crystal & case & functional & remark & result \\
\hline
clean Ag(111) & ordered monolayer of the alkyne C8H6 (R-C≡CH → RCC* + ½ H2, R = phenyl), grafting density 4.63 molecules/nm², 2 per simulation cell & r2SCAN+rVV10 on rev-vdW-DF2 geometries & this kind of calculation missed its lab check; such changes were mostly too negative & work-function modification Δϕ due to the coating -1.48 eV \\
clean Ta-terminated θ-TaN(0001) & ordered monolayer of the carboxylic acid C13H26O2 (R-COOH → RCOO* + ½ H2, R = dodecyl), grafting density 3.84 molecules/nm², 2 per simulation cell & optB88-vdW on rev-vdW-DF2 geometries & this kind of calculation missed its lab check; such changes were mostly too negative; noisy by about 0.05 eV; a carboxylate has bent over, and binds through its carbon too & work-function modification Δϕ due to the coating -2.31 eV \\
bare rutile SnO2(110) & ordered monolayer of the alcohol C18H38O (R-OH → RO* + H*, R = octadecyl, H* on a surface anion), grafting density 2.33 molecules/nm², 1 per simulation cell & rev-vdW-DF2 & this kind of calculation missed its lab check; sensitive to the slab's thickness; such changes were mostly too negative & ΔΦ (vacuum level shift, no band bending) -1.24 eV \\
adsorbate-free TiC(100) & ordered monolayer of the carboxylic acid C13H26O2 (R-COOH → RCOO* + ½ H2, R = dodecyl), grafting density 3.57 molecules/nm², 1 per simulation cell & r2SCAN+rVV10 on rev-vdW-DF2 geometries & this kind of calculation missed its lab check; such changes were mostly too negative & work-function modification Δϕ due to the coating -0.39 eV \\